* α-quartz GeO2 (space group P3121), Hf on Ge's site next to P on Ge's site, charge +1, C1 symmetry: RPBE at r2SCAN's lattice mean distance from P to 4 O neighbours (for the defect's P) 1.558 Å